[LAK on r2SCAN geometries] MgZnO2 (Pmc21) with Sb on 12.5% of the Mg sites (2.6×10²¹ cm⁻³), ordered alloy, periodic array of neutral dopants, at the undoped r2SCAN lattice, site symmetry m, no spin-orbit coupling (remark: not checked against measurements; the host is distorted throughout the cell; another form is close in energy, and other methods may prefer it): M_tot per dopant = 1 Bohr magnetons, Sb local moment = 0.38 Bohr magnetons, magnetic moment on the atoms neighboring Sb = 0.22 Bohr magnetons
[r2SCAN+rVV10] a single Ru adatom on Ru(0001) with a quarter monolayer of Cl (remark: this method missed its lab check on metal adatoms; the adatom is metastable, as it's lower once it enters or rearranges the surface; the slab's magnetism may be an artefact; the added element's arrangement is assumed): adsorption energy referenced to the isolated gas-phase atom (negative if bound) = -5.279 eV
[binary-encounter-Bethe (BEB) theory on G0W0 levels//ωB97X-D3(BJ)] gaseous MnCp(CO)(NCMe), name: (acetonitrile)(carbonyl)(cyclopentadienyl)manganese (remark: not checked against measurements; a ground state's spin is unsure): total cross section for ionization by electron impact at 50 eV = 26.0 Å², total cross section for ionization by electron impact at 70 eV = 27.8 Å², total cross section for ionization by electron impact at 100 eV = 27.4 Å², total cross section for ionization by electron impact at 200 eV = 22.5 Å², total cross section for ionization by electron impact at 500 eV = 13.6 Å², total cross section for ionization by electron impact at 1000 eV = 8.37 Å²
[DFT-PBEsol] copper (Cu) [Fm3̄m], Pb impurity on the (111) surface, substitutional Pb in the topmost Cu layer midway between close-packed steps (type B, triangular microfacet), Pb–Pb spacing 7.6 Å in the step direction, unreconstructed vicinal (332) with 11.7 Å terraces (remark: converged only to about 0.04 eV): work-function shift Δφ with respect to the clean surface = -0.15 eV
[DFT-r2SCAN] cobalt aluminide (CoAl) [Pm3̄m], fully relaxed (001)[100] shear deformation (remark: run without spin, though a magnetic state lies lower at the highest stress): ε_⊥ (normal to the slip plane) at shear strain γ = 21% = 3.6 %, ε_⊥ (normal to the slip plane) at shear strain γ = 24.5% = 5.6 %, ε_⊥ (normal to the slip plane) at shear strain γ = 28% = 8.0 %, ε_⊥ (normal to the slip plane) at shear strain γ = 31.5% = 11.0 %, ε_⊥ (normal to the slip plane) at shear strain γ = 35% = 14.9 %
[r2SCAN+rVV10] a shorted capacitor of polar (Pca21) ZrO2 (001) between W(110) electrodes, 8 cation planes thick, bcc W strained to fit the film, abrupt single-domain model, polarization counted from cubic fluorite, with 1/2 O removed and 1/2 N added for each outermost cation at its top interface, polarized away from the top interface, planes counted from the interface that the polarization points away from (remark: not checked against measurements): mean QTAIM charge of the cations in cation plane 7 = 2.67 e, mean QTAIM charge of the cations in cation plane 8 = 2.28 e
[HSE06 on r2SCAN geometries] Ga-Zn-O in the amorphous phase (Ga:Zn at. ratio 1:2), Ga atom (bonded to 5 O at 1.91 to 1.99 Å), defect-free quenched configuration #6 (remark: such values missed their lab check; a learned potential made the glass): ⁷¹Ga QCC (C_Q) = 10.9 MHz
[DFT-r2SCAN] amorphous In-Ga-Zn oxide (In:Ga:Zn = 1:1:4), Zn atom (bonded to 4 O at 1.91 to 2.08 Å), defect-free, quenched sample 5 (remark: such values missed their lab check; a learned potential made the glass): ⁶⁷Zn quadrupole coupling constant (C_Q) = 23.8 MHz, EFG tensor asymmetry = 0.65
[HSE06 on r2SCAN geometries] Ga-Zn-O in the amorphous phase (Ga:Zn at. ratio 1:1), Ga atom (bonded to 5 O; to 4 O without the defect; 3.31 Å from the defect) at an O vacancy (charge +2; the missing O was bonded to 2 Ga and 2 Zn; nearest metals Ga at 1.9 Å, Zn at 2.2 Å, Zn at 2.3 Å, Ga at 3.3 Å and Zn at 3.6 Å) (remark: such values missed their lab check; a learned potential made the glass; includes a lasting rearrangement of the glass): ⁷¹Ga QCC (C_Q) = -14.9 MHz
[ωB97X-D3(BJ)] gaseous Ta(CH3)2(OH)Cl2: permanent electric dipole moment (μ) = 4.22 D
[LAK on r2SCAN geometries] amorphous In-Ga oxide (In:Ga = 3:1), H atom (neighbours Ga at 1.54 Å (which has 3 O); nearest O at 2.26 and 2.53 Å) at an O vacancy with one H 3.9 Å away (charge 0; as H on metal; the missing O was bonded to 1 In and 2 Ga; the metals nearest to the vacant site are Ga at 1.4 Å, In at 2.2 Å, In at 2.5 Å, In at 2.6 Å and In at 3.6 Å) (remark: a learned potential made the glass; this form is never the stable one in HSE06): l = 0 component of the spin population in the atom's PAW augmentation sphere = 0.004 electrons
[PBE0-D3(BJ)/SMD//B3LYP-D4] water attack on cluster-modeled MoO₃ (MoO₂(OH)-OMoO₂OH) with Mo-O bond rupture in aqueous solution, hydrolysis pathway, in pure water, 3 extra water molecules treated explicitly (remark: this method missed its lab check; the change with temperature is unreliable; the metal has fewer neighbors than in many solids, so may react far more easily than its film; the metal may hold too few waters; ωB97M-V's barriers on metals are below measured ones; forms with a further bridge, which can be much lower, were left out): log₁₀(k_TST/s⁻¹) per bond (pure H₂O, 80 °C) = 8.2, log₁₀(k_TST/s⁻¹) per bond (pure H₂O, 160 °C) = 7.3
[DFT-r2SCAN] amorphous Ni₅₅W₄₅ with one added La atom, largest-void insertion with ionic relaxation, mean of the per-site values (remark: a learned potential made the glass): Bader charge of La at the saddle point of the lowest-barrier hop = 0.95 e, Bader atomic volume of La at the saddle point of the lowest-barrier jump = 17.9 Å3, magnetic moment of La at the saddle point of the lowest-barrier hop = 0 Bohr magnetons, closest-atom distance from La at the transition state of the lowest-barrier diffusion hop = 2.50 angstrom
[optB88-vdW//rev-vdW-DF2] the reaction CH3CH2C* → CH3CHC* + H* on Si-terminated Mo5Si3(110) (remark: not checked against measurements): reaction energy for separately adsorbed reactants and products = -0.01 eV
[DFT-r2SCAN] amorphous In-Ga-Zn oxide (In:Ga:Zn = 4:2:3), O atom (bonded to 1 In, 1 Ga and 1 Zn; 3.58 Å from the defect) at an O vacancy holding one H (charge -1; as H on metal; the missing O was bonded to 2 In and 2 Zn; nearest metals In at 1.7 Å, In at 2.1 Å, Zn at 2.3 Å, Zn at 2.3 Å and In at 3.2 Å) (remark: not checked against measurements; a learned potential made the glass; metals trap two of the electrons, and in HSE06 such forms are almost never as stable as charge +1; without the cell's charged background, about 0.2 eV higher per unit of positive charge; with the core hole its sign may differ): initial-state ΔBE(O 1s) vs. the O mean in the defect-free film = -0.24 eV, initial-state O 1s core-level binding energy shift relative to the same atom in the defect-free structure = -0.27 eV
[optB88-vdW//rev-vdW-DF2] the reaction CH3CHCH* → CH3CCH* + H* on Al/Cu-terminated η2-CuAl(001) (axes b < c < a) (remark: not checked against measurements): reaction energy for separately adsorbed reactants and products = 0.07 eV
[ωB97M-V/C-PCM//B3LYP-D4] aqueous oxidation of the Si-As bond of SiH2(OH)-AsH2 (a cluster model of arsenic-doped silicon) by ClO⁻, microsolvated by 3 additional waters, 1 mol/L etchant, concerted oxidation (remark: this method missed its lab check; the change with temperature is unreliable; only the oxidant's O transfer was searched, and its Cl transfer may be much faster): base-10 logarithm of the per-bond Eyring rate in s⁻¹ at 80 °C and an etchant concentration of 1 mol L⁻¹ = 6.2
[LAK on r2SCAN geometries] In-Zn-O in the amorphous phase (In:Zn at. ratio 5:1), In atom (bonded to 5 O and 1 H; to 6 O without the defect; 2.32 Å from the defect) at an O vacancy holding two H (charge 0; as two H on metals; the missing O was bonded to 3 In; nearest metals In at 2.0 Å, In at 2.3 Å, In at 2.5 Å, Zn at 2.9 Å and In at 3.4 Å) (remark: such values missed their lab check, which had only other elements; a learned potential made the glass): QCC C_Q for In-115 = -297 MHz
[harmonic transition-state theory on rev-vdW-DF2] *CH₂CHCC + *O → *CHCHCC + *OH on Rh(100) (remark: this method missed its lab check on barriers): log10 of the forward rate coefficient in s⁻¹ per surface site at 200 °C, for unit coverages of the reactants = -0.3, log10 of the forward rate coefficient in s⁻¹ per surface site at 300 °C, for unit coverages of the reactants = 2.0, log10 of the forward rate coefficient in s⁻¹ per surface site at 400 °C, for unit coverages of the reactants = 3.6, log10(k_rev/s⁻¹) at 300 °C, per site at unit coverages = 1.5
[r2SCAN on HSE06 geometries] disilicon dinitride oxide (Si₂N₂O) [Cmc2₁], manganese dopant on a silicon site, charge 0, spin 3/2, about C1 symmetry, nucleus: N with 2 Si at 1.73 Å and 1 Mn at 1.81 Å, 1.81 Å from the atom with the most spin (remark: in a test radical the isotropic part was over 25% off the all-electron value): isotropic hyperfine parameter A_iso of ¹⁴N = -2.74 MHz, ¹⁴N anisotropic hyperfine constant b (A∥ = a + 2b) = -1.37 MHz
[DFT-r2SCAN] non-crystalline In–Ga–Zn oxide with [In]:[Ga]:[Zn] = 1:3:2, O atom (bonded to 1 In, 2 Ga and 1 Zn; 2.69 Å from the defect) at an O vacancy holding one H (charge +1; as H on metal; the missing O was bonded to 1 Ga and 3 Zn; nearest metals Zn at 1.9 Å, Zn at 1.9 Å, Ga at 2.4 Å, Zn at 3.0 Å and Ga at 3.4 Å) (remark: not checked against measurements; a learned potential made the glass; without the cell's charged background, about 0.2 eV higher per unit of positive charge; with the core hole its sign may differ): initial-state ΔBE(O 1s) vs. the O mean in the defect-free film = 0.00 eV, initial-state O 1s core-level binding energy shift relative to the same atom in the defect-free structure = 0.32 eV
[RPBE//rev-vdW-DF2] the reaction AlH(CH3)2Cl* → Al(CH3)2Cl* + H* on Al-terminated NiAl(100) (remark: a bond is so stretched that an adsorbate may be little more than its pieces): E_a from the adsorbed reactant = 0.67 eV
[DFT-HSE06] hexagonal La2O3 [P-3m1], C on La's site, net spin 1 μB at charge 0 and 0 μB at charge -1, in a metastable form at charge 0 (remark: it has rearranged away from the named sites; one charge is never the lowest (negative U)): (-/0) charge transition level above the VBM = 2.63 eV, (-/0) charge transition level below the CBM = 2.61 eV
[DFT-PBEsol] Si diffusion along the Σ7 (321)[-111] symmetric tilt grain boundary in bcc W (remark: the same calculation in r2SCAN missed its lab check): migration energy of the substitutional silicon–tungsten vacancy complex along [1̄11] = 1.99 eV, migration energy of the substitutional silicon–tungsten vacancy complex along [14̄5] = 3.06 eV, Si interstitial/interstitialcy migration energy, [1̄11] direction = 0.38 eV, Si interstitial/interstitialcy migration energy, [14̄5] direction = 4.05 eV
[DD-r2SCAN] rutile SnO2 [P42/mnm], C on O's site, net spin 0 μB at charge +4 and 1 μB at charge +3, in a metastable form at charge +4 and +3 (remark: it has rearranged away from the named sites; one charge is never the lowest (negative U); the same atoms are lower as another defect; an unsure charge correction; such values missed their lab check): vertical electron photoionization energy of the defect in charge state +3 = 3.02 eV, vertical photoluminescence energy for hole capture at charge +3 = 0.97 eV
[ωB97M-V//ωB97X-D3(BJ)] gas-phase ligand exchange MoO2(acac)2 + SiH3N(CH3)2 → MoO2(N(CH3)2)(acac) + SiH3OC(CH3)(CHC(CH3)(O)), acac: acetylacetonate (remark: not checked against measurements): ΔH_TS (298 K, singlet, step 1 of 2, vs. separated reactants) = 64.9 kJ mol⁻¹
[DFT-HSE06] •N≡Ga3 dangling bond with an added F, near the interface of HfO₂ on GaN(0001), HfO₂/GaN interface 2, nitrogen-polar (0001̄) orientation of the GaN, 1.2 Å into the GaN (remark: one site in one model; a lower structure may be missing; the passivant also bonds to other atoms; the passivant doesn't stay bonded at the defect; the defect moves or rebonds away from this site; this method missed its lab check): E(0/-1) − E_V, with E_V of GaN = 0.35 eV
[ωB97M-V/C-PCM//B3LYP-D4] the aqueous cleavage of the Sn-O bond of SnF3-OSi(OH)3 (a cluster model of a silicate of Sn) by HF with H3O⁺, 3 further explicit waters, etchant at 1 mol/L, its parts already together, a path on which the metal first binds the new group (remark: this method missed its lab check; in ωB97M-V/SMD it lies below a neighboring minimum, so is no barrier from that side; includes the metal's uptake of water; the metal may hold too few waters; forms with a further bridge, which can be much lower, were left out): Gibbs free energy change from the isolated reactants to the second transition state (hydrogen transfer) at 25 °C = -94.7 kJ mol⁻¹
[DFT-HSE06] monoclinic hafnia [P2₁/c], silicon dopant on a hafnium site adjacent to a copper interstitial, charge +2, spin 1/2, about C1 symmetry, nucleus: O with 1 Si at 1.80 Å, 1 Cu at 1.96 Å and 2 Hf at 2.26 to 2.31 Å, 1.96 Å from the atom with the most spin: p-orbital spin population in the atom's PAW sphere = 0.070 electrons
[rev-vdW-DF2//r2SCAN+rVV10] otherwise bare Si₀.₅Ge₀.₅(001)-2×1 surface, biaxially strained by −2.0% to match the in-plane lattice of Si, reaction SiH2Cl* → SiH2* + Cl* (decomposition of an adsorbed fragment; the group's Cl moves to a surface Si atom that is three or more bonds from its site, and its Si atom bonds to a surface Si atom that is two bonds from its site) at the two atoms of one dimer (Si-SiH2Cl and Si-Cl), cell cross-section 2.36 nm² parallel to the surface (remark: not checked against measurements; a state with two lone dangling bonds may have a lower, spin-polarized form; one random arrangement of the alloy; the reference surface relaxed to a lower form): reaction energy (negative = exothermic) = -0.29 eV
[transition-state theory on RPBE//r2SCAN+rVV10] α-cristobalite SiO₂(101) surface with 4.9 single silanol groups/nm², reaction O-ZrI3* + NH3 → O-ZrI2(NH2)* + HI (co-reactant's ligand exchange; following O-H* + ZrI4 → O-ZrI3* + HI; the grafted Zr is bonded to one O and one OH of the surface), calculated in a cell of 1.63 square nanometers (remark: r2SCAN+rVV10 missed its lab check on barriers): base-10 logarithm of the forward reaction rate (s⁻¹ per vacant site) for the gaseous reactant at 1 Torr and 200 °C = -8.0, base-10 logarithm of the forward reaction rate (s⁻¹ per vacant site) for the gaseous reactant at 1 Torr and 300 °C = -6.2, base-10 logarithm of the forward reaction rate (s⁻¹ per vacant site) for the gaseous reactant at 1 Torr and 400 °C = -5.0, log10 surface reaction rate constant (s⁻¹, from the adsorbed state, 100 °C) = -7.6, log10 surface reaction rate constant (s⁻¹, from the adsorbed state, 200 °C) = -3.4, log10 surface reaction rate constant (s⁻¹, from the adsorbed state, 300 °C) = -0.6
[LDA on r2SCAN+rVV10 geometries] Mo(110)/w-Al₀.₆₇Sc₀.₃₃N(0001)/Mo(110) capacitor in short circuit, 8 cation planes thick, ordered alloy with zigzag chains of the rarer cation, bcc Mo strained to fit the film, single domain, with Si in place of all the outermost cations at its top interface, polarized toward the top interface (remark: not checked against measurements): Φ_n(top interface) − Φ_n(stoichiometric top interface) = 0.55 eV